DFT results

wolframite-type ScTaO4, Ni_Ta, 1 in 4 by DFT (r2SCAN) → substitution energy 10.8 eV
tetragonal VTaO4 in I-4m2, No. 119, Ni_V, 1 in 5 by DFT-PBEsol → substitution energy 3.1 eV
rhombohedral La2RuNi3 in R-3m, No. 166, Zr_La, 1 in 8 by PET-OMAD-S (machine-learned potential) → substitution energy 0.3 eV
rhombohedral VTiCN in R3m, No. 160, P_N (next to 6 Ti), 1 in 8 by DFT-PBEsol → substitution energy 4.1 eV
Sc3PtGa2Al3 in P-62m, Zr substituting for Sc, 1 in 9 by r2SCAN+rVV10 → substitution energy 0.2 eV
cubic Cu3SbS4 in P-43m, No. 215, Pt_Cu, 1 in 12 by DFT (r2SCAN) → substitution energy 1.3 eV
orthorhombic Ti2TaMoCo8 in Pmm2, No. 25, titanium-site vanadium (next to 12 Co, 2 Ta and 2 Ti), 1 in 4 by SevenNet-l3i5 (machine-learned potential) → substitution energy 0.7 eV
orthorhombic AgAlO2 in Pna2_1, No. 33, B_Al, 1 in 8 by DFT (r2SCAN) (remark: doubtful) → substitution energy 2.2 eV
orthorhombic Sr3GeO in Imma, No. 74, As_Ge, 1 in 8 by SevenNet-l3i5 (machine-learned potential) → substitution energy -1.1 eV
tetragonal U2Ir2In in P4/mbm, No. 127, Cd_In, 1 in 6 by DFT-PBEsol → substitution energy 0.5 eV
orthorhombic BaP2O4H4 in Ccce, No. 68, Cl_O, 1 in 16 by rVV10 → substitution energy 3.5 eV
hexagonal Nb2PdAl3 in P6_3/mmc, No. 194, Ti_Nb, 1 in 12 by DFT (LDA) (remark: doubtful: it includes the strain energy of another functional's geometry) → substitution energy 0.1 eV
trigonal Zr3Ti3NiSb2 in P31m, No. 157, Ag_Ti, 1 in 9 by hybrid DFT (HSE06) → substitution energy 0.7 eV
SnS2 in I41/amd, Be substituting for Sn, 1 in 8 by DFT-PBEsol → substitution energy 1.5 eV
akimotoite (MgSiO3) in R-3, No. 148, Ti_Si, 1 in 14 by r2SCAN-L (remark: doubtful: it includes the strain energy of another functional's geometry) → substitution energy -1.1 eV
cubic NbMoCr4 in F-43m, No. 216, W_Mo, 1 in 4 by DFT-PBEsol → substitution energy -0.1 eV
In3Al2PSb4 in Cm, Ga substituting for In (site 2 of 3), 1 in 9 by SevenNet-l3i5 (machine-learned potential) → substitution energy -0.1 eV
rhombohedral Sn2Te3 in R-3m, No. 166, P_Te (3-fold site), 1 in 21 by DFT (r2SCAN) (remark: doubtful: it includes the strain energy of another functional's geometry) → substitution energy 1.0 eV
rhombohedral CaAl2B2O7 in R32, No. 155, Ga_Al, 1 in 8 by DFT-PBEsol → substitution energy 2.9 eV
trigonal VPt3Te8 in P-3m1, No. 164, Bi_Pt (site 2 of 2), 1 in 9 by SCAN+rVV10 (remark: doubtful: it includes the strain energy of another functional's geometry) → substitution energy 2.3 eV
orthorhombic Ca2SnO4 in Pbam, No. 55, Cd_Sn, 1 in 4 by WC (remark: doubtful: it includes the strain energy of another functional's geometry) → substitution energy 4.7 eV
W in Pm-3n, Sn substituting for W (14-fold site), 1 in 32 by MS0 (remark: doubtful: it includes the strain energy of another functional's geometry) → substitution energy 1.7 eV
trigonal Ni4Ag3In3 in P-3m1, No. 164, Pb_In (11-fold site), 1 in 9 by SCAN+rVV10 (remark: doubtful: it includes the strain energy of another functional's geometry) → substitution energy 0.4 eV
monoclinic RbAgHgSe2 in C2/m, No. 12, Mg_Ag, 1 in 6 by DFT (LDA) (remark: doubtful: it includes the strain energy of another functional's geometry) → substitution energy -1.5 eV
tetragonal Ni5InP in P4/mmm, No. 123, Ag_Ni (12-fold site), 1 in 20 by hybrid DFT (HSE06) → substitution energy 0.9 eV
chalcopyrite CuBS2, As_Cu, 1 in 10 by GAM (remark: doubtful: it includes the strain energy of another functional's geometry) → substitution energy 3.4 eV
cubic BaSnO3 in Pm-3m, No. 221, Nb_Ba, 1 in 8 by PET-OMat-S (machine-learned potential) → substitution energy 4.5 eV
monoclinic Ag2CO3, Ge_C, 1 in 6 by PET-OMAD-S (machine-learned potential) → substitution energy 0.3 eV
SrSn2 in P-3m1, Ga substituting for Sn, 1 in 18 by vdW-DF3-opt1 (remark: doubtful: it includes the strain energy of another functional's geometry) → substitution energy -0.1 eV
hexagonal Ca3SiO5 in P6_3mc, No. 186, Al_Si, 1 in 4 by r2SCAN+SOC (remark: doubtful) → substitution energy 2.0 eV
orthorhombic Ti6AuGa5 in Immm, No. 71, W_Ti (next to 2 Au, 6 Ga and 4 Ti), 1 in 18 by BEEF-vdW (remark: doubtful: it includes the strain energy of another functional's geometry) → substitution energy 1.2 eV
tetragonal Sr4SbAs in P4/mmm, No. 123, Ba_Sr, 1 in 16 by DFT (r2SCAN) → substitution energy 0.0 eV